Simulation summary

- orthorhombic PuOCl$_{2}$ (space group Immm): HSE06 theoretical electronic band gap of a single layer 2.18 eV
- monoclinic K$_{2}$CaSn$_{2}$S$_{4}$ (space group C2/m): HSE06 theoretical electronic band gap of a single layer 2.95 eV
- rhombohedral NiPt$_{3}$Se$_{8}$ (space group R$\bar{3}$m): r2SCAN+rVV10 theoretical electronic band gap of a single layer 0.81 eV, theoretical minimum direct band gap of the monolayer 1.10 eV, theoretical monolayer band gap with spin-orbit coupling 0.62 eV
- trigonal Cd(OH)$_{2}$ (space group P$\bar{3}$m1): r2SCAN+rVV10 theoretical electronic band gap of a single layer 2.88 eV
- hexagonal SrAl (space group P6$_{3}$/mmc): r2SCAN+rVV10 theoretical electronic band gap of a single layer 0.00 eV
- orthorhombic MoP$_{2}$O$_{8}$ (space group P2$_{1}$2$_{1}$2): HSE06 theoretical electronic band gap of a single layer 5.25 eV
- Mn3CrTe8 (space group R-3m): r2SCAN+rVV10 theoretical electronic band gap of a single layer 0.00 eV
- triclinic KC$_{4}$O$_{3}$SF$_{9}$ (space group P$\bar{1}$): HSE06 theoretical electronic band gap of a single layer 7.60 eV
- monoclinic FeRe$_{2}$O$_{8}$ (space group C2/m): HSE06 theoretical electronic band gap of a single layer 2.25 eV
- Tm(NO3)3 (space group P21/c): HSE06 (remark: 4f levels left out) theoretical electronic band gap of a single layer 5.36 eV
- monoclinic CaBrCl (space group P2$_{1}$/m): HSE06 theoretical electronic band gap of a single layer 6.65 eV
- trigonal Mn(OH)$_{2}$ (space group P$\bar{3}$m1): HSE06 theoretical electronic band gap of a single layer 2.58 eV
- triclinic AgC$_{3}$N$_{2}$H$_{6}$S (space group P$\bar{1}$): HSE06 theoretical electronic band gap of a single layer 4.34 eV
- monoclinic TaTcS$_{4}$ (space group Pm): HSE06 theoretical electronic band gap of a single layer 1.40 eV
- tetragonal PbO (space group P4/nmm): HSE06 theoretical electronic band gap of a single layer 3.64 eV
- orthorhombic Ba$_{3}$SrPd (space group Pmn2$_{1}$): r2SCAN+rVV10 theoretical electronic band gap of a single layer 0.00 eV